DFT results

Calculations on Si11C13 (space group P63cm, hexagonal) with a calculation of effective masses (r2SCAN on HSE06's structure, without spin-orbit coupling) yield a splitting between the spin-up and spin-down conduction band minima of 0.00 eV, an energy of the next band above the CBM at the same k-point, relative to the CBM of 0.26 eV, a minimum splitting between the top two valence bands near the VBM of 0.00 eV, a lowest hole effective mass in any crystal direction of 1.07 m_0, a highest hole effective mass in any crystal direction of 1.39 m_0 and an absolute VBM offset between spin channels of 0.00 eV.
With r2SCAN meta-GGA, we obtain for Na7LiPt8As8S16 (space group P1, triclinic) a splitting between the spin-up and spin-down conduction band minima of 0.00 eV, an energy of the next band above the CBM at the same k-point, relative to the CBM of 0.32 eV, a minimum splitting between the top two valence bands near the VBM of 0.00 eV, a lowest hole effective mass in any crystal direction of 0.78 m_0, a highest hole effective mass in any crystal direction of 4.30 m_0 and an absolute VBM offset between spin channels of 0.00 eV.
With a calculation of effective masses (r2SCAN on HSE06's structure, without spin-orbit coupling), we obtain for BeSiN2 (space group Pca21) a splitting between the spin-up and spin-down conduction band minima of 0.00 eV, an energy of the next band above the CBM at the same k-point, relative to the CBM of 0.78 eV, a minimum splitting between the top two valence bands near the VBM of 0.00 eV, a lowest hole effective mass in any crystal direction of 1.27 m_0, a highest hole effective mass in any crystal direction of 2.51 m_0 and an absolute VBM offset between spin channels of 0.00 eV.
With a calculation of effective masses (r2SCAN on HSE06's structure, without spin-orbit coupling), we obtain for Ca3Ga4O9 (space group Cmm2, orthorhombic) a splitting between the spin-up and spin-down conduction band minima of 0.00 eV, an energy of the next band above the CBM at the same k-point, relative to the CBM of 1.91 eV, a minimum splitting between the top two valence bands near the VBM of 0.00 eV, a lowest hole effective mass in any crystal direction of 2.32 m_0, an absolute VBM offset between spin channels of 0.00 eV and a splitting between the top two valence bands at the VBM of 0.20 eV.
With r2SCAN meta-GGA, we obtain for YCu2ScO4 (space group R-3m) a splitting between the spin-up and spin-down conduction band minima of 0.00 eV, an energy of the next band above the CBM at the same k-point, relative to the CBM of 1.10 eV, a minimum splitting between the top two valence bands near the VBM of 0.00 eV, a lowest hole effective mass in any crystal direction of 2.13 m_0, a highest hole effective mass in any crystal direction of 10.17 m_0 and an absolute VBM offset between spin channels of 0.00 eV.
With r2SCAN meta-GGA, we obtain for LuCuO2 (space group R-3m, rhombohedral) a splitting between the spin-up and spin-down conduction band minima of 0.00 eV, an energy of the next band above the CBM at the same k-point, relative to the CBM of 3.07 eV, a minimum splitting between the top two valence bands near the VBM of 0.29 eV, a lowest hole effective mass in any crystal direction of 2.01 m_0, a highest hole effective mass in any crystal direction of 7.20 m_0 and an absolute VBM offset between spin channels of 0.00 eV.
With r2SCAN meta-GGA, we obtain for delafossite-type NdCuO2 a splitting between the spin-up and spin-down conduction band minima of 0.00 eV, an energy of the next band above the CBM at the same k-point, relative to the CBM of 1.63 eV, a minimum splitting between the top two valence bands near the VBM of 0.00 eV, a lowest hole effective mass in any crystal direction of 1.23 m_0, a highest hole effective mass in any crystal direction of 4.32 m_0 and an absolute VBM offset between spin channels of 0.00 eV.
With a calculation of effective masses (r2SCAN on HSE06's structure, without spin-orbit coupling), we obtain for ZnSiN2 (space group P3m1) a splitting between the spin-up and spin-down conduction band minima of 0.00 eV, an energy of the next band above the CBM at the same k-point, relative to the CBM of 3.31 eV, a minimum splitting between the top two valence bands near the VBM of 0.00 eV, a lowest hole effective mass in any crystal direction of 0.94 m_0, a highest hole effective mass in any crystal direction of 41.08 m_0 and an absolute VBM offset between spin channels of 0.00 eV.
With a calculation of effective masses (r2SCAN on HSE06's structure, without spin-orbit coupling), we obtain for Li2GaBS4 (space group Pc) a splitting between the spin-up and spin-down conduction band minima of 0.00 eV, an energy of the next band above the CBM at the same k-point, relative to the CBM of 0.33 eV, a minimum splitting between the top two valence bands near the VBM of 0.00 eV, a lowest hole effective mass in any crystal direction of 0.82 m_0, a highest hole effective mass in any crystal direction of 2.88 m_0 and an absolute VBM offset between spin channels of 0.00 eV.
Calculations on Sc2(CN2)3 (scandium carbodiimide) (space group R-3c, rhombohedral) with a calculation of effective masses (r2SCAN on HSE06's structure, without spin-orbit coupling) yield a splitting between the spin-up and spin-down conduction band minima of 0.00 eV, an energy of the next band above the CBM at the same k-point, relative to the CBM of 0.19 eV, a minimum splitting between the top two valence bands near the VBM of 0.00 eV, a lowest hole effective mass in any crystal direction of 1.33 m_0, a highest hole effective mass in any crystal direction of 4.45 m_0 and an absolute VBM offset between spin channels of 0.00 eV.
Calculations on Mg3BeS4 (space group I-42m) with a calculation of effective masses (r2SCAN on HSE06's structure, without spin-orbit coupling) yield a splitting between the spin-up and spin-down conduction band minima of 0.00 eV, an energy of the next band above the CBM at the same k-point, relative to the CBM of 0.35 eV, a minimum splitting between the top two valence bands near the VBM of 0.00 eV, a lowest hole effective mass in any crystal direction of 1.45 m_0, a highest hole effective mass in any crystal direction of 1.52 m_0 and an absolute VBM offset between spin channels of 0.00 eV.
Calculations on Cu2AlBS4 (space group I-4, tetragonal) with a calculation of effective masses (r2SCAN on HSE06's structure, without spin-orbit coupling) yield a splitting between the spin-up and spin-down conduction band minima of 0.00 eV, an energy of the next band above the CBM at the same k-point, relative to the CBM of 0.65 eV, a minimum splitting between the top two valence bands near the VBM of 0.13 eV, a lowest hole effective mass in any crystal direction of 1.56 m_0, a highest hole effective mass in any crystal direction of 1.83 m_0 and an absolute VBM offset between spin channels of 0.00 eV.